Computed values

Within DFT-r2SCAN, TaW2 in Fmmm is found to have a heat of formation of -0.07 eV per atom.